formula & case & method & remark & optical dielectric constant ε$_{opt}$ (E ∥ a) & ion-clamped dielectric constant along b & electronic (ion-clamped) permittivity along c \\
\hline
rutile TiO2 with 2 Al for Ti and 1 O vacancy in 16 formula units & lowest arrangement found, (110) film strained 50% of the way to the lattice of SnO2, space group Cm, the ideal rutile cell's axes a ≤ b & LDA & the same calculation in PBEsol on the r2SCAN+rVV10 structure missed its lab check; the rutile cell can't hold a distortion that may lower it; for one orientation of the dopants & 6.24 & 6.24 & 7.12 \\
(La + F)-doped rutile TiO$_{2}$ (8-f.u. cell, 2 Ti replaced with La, 2 O replaced with F) & lowest arrangement found, stress-free, space group P1, the ideal rutile cell's axes a ≤ b & LDA & the same calculation in PBEsol on the r2SCAN+rVV10 structure missed its lab check; the rutile cell is partly reconstructed & 4.86 & 5.06 & 5.58 \\